Computed values

Pt2PdGe4 (R-3m), (11-20) surface, 4.0 Å film
functional: hybrid DFT (HSE06)
computed band gap E_g: 0.00 eV